DFT results

transition-state theory on HSE06-D3(BJ)//r2SCAN+rVV10 run on amorphous SiO2 with 4.1 F per nm², etch step (*O)2SiF2 + FNO(g) → (*O)SiF3 + *ONO (FNO breaking the Si-O back bond; once the site has reacted with 1 HF), at the Si that starts bonded to F at 1.56, F at 1.57, O at 1.60 and O at 1.60 Å, whose 1.60 Å bond breaks, 1.45 nm² cell (remark: r2SCAN+rVV10 missed its lab check on barriers; a lower path may exist; one patch of a glass that a learned potential made; one site of one small amorphous model; the surface is metastable, as it has a lower form) finished: log10 of the rate of crossing the barrier in s⁻¹ (from the gas at 1 Torr, per free site, 25 °C) = -3.2, log10 of the rate of crossing the barrier in s⁻¹ (from the gas at 1 Torr, per free site, 250 °C) = -1.5, log10 of the rate of crossing the barrier in s⁻¹ (from the gas at 1 Torr, per free site, 600 °C) = -0.5, log10 of the rate constant of crossing the barrier in s⁻¹ (from the adsorbed state, 25 °C) = 4.0, log10 of the rate constant of crossing the barrier in s⁻¹ (from the adsorbed state, 250 °C) = 7.0